Calculated properties

According to r2SCAN, V7Cr (I4/mmm) has a cell parameter a of 4.186 angstrom and a c-axis length of 11.86 angstrom.
At the HSE06 level, Cd2In2O5 (R3m) shows a cell parameter a of 3.536 angstrom, a c-axis length of 36.49 angstrom, a ρ_calc of 6.739 g/cm³, an average nearest-neighbor distance ⟨d_NN⟩ of 2.155 angstrom and a minimum interatomic distance of 2.041 angstrom.